Computed values

formula; system; method; remark; band position (harmonic approximation) [cm-1]
alpha-cristobalite SiO2 (101) surface carrying 4.9 × 10¹⁴ single silanols/cm²; loss peak (mostly the O-H stretch of hydrogen-bonded OH bonded to Hf and Si) in the infrared difference spectrum (after less before, reacting groups only, field normal to the surface, 20 cm-1 line width) of the step O-HfBr3* + NH3 → O-HfBr2(NH2)* + HBr (earlier: HfBr4 binds at O-H and loses Br as HBr), computational cell 1.6 nm² in area; r²SCAN+rVV10; "such values missed their lab check in r2SCAN+rVV10; the product may have lower forms"; 3511